DFT results

When rock-salt RbF (Fm-3m) is calculated with DFT-LDA, the bulk modulus K is 39 GPa. Measurements on it find a bulk modulus of 26.7 GPa (ultrasonic).